## rutile GeO2, vacancy–H complex (V_Ge–H_i), charge -2, spin 1/2, about Cs symmetry, nucleus: Ge with 6 O at 1.77 to 1.96 Å, 4.34 Å from the atom with the most spin
r2SCAN on HSE06 geometries results
remark: the isotropic part lacks core polarization
isotropic hyperfine coupling A_iso of the ⁷³Ge nucleus: 1.52 MHz
anisotropic ⁷³Ge hyperfine coupling constant b (A∥ = a + 2b): 0.01 MHz

## zinc-blende Si0.5Ge0.5, N on the Si site, an ordered alloy, charge 0, spin 1/2, about Td symmetry, nucleus: Ge with 4 Si at 2.40 to 2.41 Å, 7.05 Å from the atom with the most spin, mean of 12 alike
r2SCAN on HSE06 geometries results
remark: rough, as it's sensitive to the k-mesh; the isotropic part lacks core polarization
isotropic hyperfine coupling A_iso of the ⁷³Ge nucleus: -4.34 MHz
anisotropic ⁷³Ge hyperfine coupling constant b (A∥ = a + 2b): -0.03 MHz